When SrScIr2Ga2 [No. 164] is calculated with DFT-r2SCAN, the theoretical band gap is 0.0 eV.

When TiVGe2Si2 [No. 22] is calculated with r2SCAN+SOC, the formation energy is -0.3 eV per atom.